clean (100) surface of TiN, reaction EtI → I* + C2H5* (EtI = iodoethane), simulation cell cross-section 1.16 nm² by RPBE//r2SCAN+rVV10 (remark: not checked against measurements) -> energy change of reaction from isolated reactants to adsorbed products -0.88 eV
bare Ru(10-10), MoCl5 adsorbed on a full inhibitor layer of aniline (bound by aniline → C6H6N* + ½ H2; 3.3 per nm²), less one molecule per cell,, 0.92 nm² cell by optB88-vdW//r2SCAN+rVV10 (remark: not checked against measurements; its electronic state is in doubt; r2SCAN+rVV10's magnetism here may be an artefact) -> molecular adsorption energy (negative if bound) -3.03 eV